crystal & symmetry & system & theory & result \\
\hline
hexagonal thallium(I) orthoborate (Tl$_{3}$BO$_{3}$) & P6$_{3}$/m & - & r2SCAN+rVV10 & density 8.26 g/cm³; energy above competing phases -38 meV/atom; cohesive energy 4.59 eV/atom \\
Ta5W2 & I4/mmm & - & r2SCAN meta-GGA & net magnetic moment 0.00 μB/atom \\
tetragonal AgZnInTe$_{3}$ & I-42d & (110)-oriented surface & r2SCAN meta-GGA & ionization energy 5.33 eV \\
hexagonal LiSnN & P6$_{3}$mc & temperature: 300, grain: 20, mass of: Li, mass: 23.0 & Boltzmann equation in r2SCAN+rVV10, with Li's mass set to 23 & share of the lattice thermal conductivity that is tunnelling between modes at 300 K by the Boltzmann equation in r2SCAN, with one element's mass changed 3.47 %; share of the heat-carrying phonons' scattering that is by four-phonon collisions at 300 K by the Boltzmann equation in r2SCAN, with one element's mass changed 17.6 %; free path beyond which half of the heat is carried at 300 K by the Boltzmann equation in r2SCAN, with one element's mass changed 15.3 nm; lattice thermal conductivity along a at 300 K by the Boltzmann equation in r2SCAN, with one element's mass changed 5.08 W/(m K); lattice thermal conductivity along b at 300 K by the Boltzmann equation in r2SCAN, with one element's mass changed 5.08 W/(m K); lattice thermal conductivity along c at 300 K by the Boltzmann equation in r2SCAN, with one element's mass changed 1.85 W/(m K) \\
GdIrGa5 & P4/mmm & - & Meep, on r2SCAN & contrast of the mask's dense lines 93.2 %; mask's difference in best focus between two pitches 9.8 nm \\
Tl2CeCu2S4 & C2/m & - & HSE06 hybrid DFT & net magnetic moment 0.00 μB/atom \\
trigonal Ti$_{6}$CN & P-31c & - & r2SCAN meta-GGA & density 4.61 g/cm³; energy above competing phases 58 meV/atom; cohesive energy 5.83 eV/atom; states at Fermi level 0.75 per eV per atom \\
monoclinic KCu$_{3}$P$_{3}$O$_{8}$F$_{6}$ & C2/c & - & r2SCAN meta-GGA & distance of the first peak above the first inflection 0.4 eV \\
orthorhombic InAl$_{4}$Sb$_{5}$ & Imm2 & - & strained cells' levels (r2SCAN, without spin-orbit coupling) & holes' deformation potential 3.3 eV \\
2H delafossite YCuO$_{2}$ & - & - & Boltzmann equation in r2SCAN & share of the lattice thermal conductivity that is tunnelling between modes at 300 K by the Boltzmann equation in r2SCAN 0.60 %; ratio of the best direction's lattice thermal conductivity to the worst's at 300 K by the Boltzmann equation in r2SCAN 1.41; lattice thermal conductivity in its worst direction at 300 K by the Boltzmann equation in r2SCAN 19.79 W/(m K); mean width of the phonons, as a share of their frequency, at 300 K by the Boltzmann equation in r2SCAN 1.70 %; mean lattice thermal conductivity in r2SCAN at 300 K 22.5 W/(m K) \\
rhombohedral Zr$_{8}$N$_{5}$ & R-3m & - & isotropic Eliashberg theory in r2SCAN & superconducting temperature by isotropic Eliashberg theory 5.3 K \\
hexagonal YHfCoAs$_{2}$ & P6$_{3}$mc & - & r2SCAN meta-GGA & formation energy -1.18 eV/atom \\